[DFT (r2SCAN)] triclinic Co2MnCrO6(OH)2 [#1]: max. atomic moment = 2.43 μB, μ_0M = 0.00 T, energetic preference for ferromagnetism over the lowest-lying alternative ordering = -4 meV per magnetic atom